Calculated properties

transition-state theory on rev-vdW-DF2//r²SCAN+rVV10 run on non-crystalline SiO2 with 4.1 surface OH groups per square nanometer, reaction O-[C3H9Si]* + Hf(MeCp)2Me2 → O-Hf(MeCp)2Me* + [C3H9Si]Me (Hf(MeCp)2Me2 = dimethylbis(methylcyclopentadienyl)hafnium) at a full inhibitor layer of (dimethylamino)trimethylsilane (bound by SiMe3(NMe2) + H* → SiC3H9* + C2H7N; 2.8 per nm²), 1.45 nm² surface unit cell, gas-phase pressure of 10 Pa (remark: not checked against measurements; a higher saddle may lie on the way; one patch of a glass that a learned potential made; the slab has a lower form; with estimated vibrations) finished: log10[k(250 °C)/s⁻¹] for the adsorbed precursor state reacting = -18.2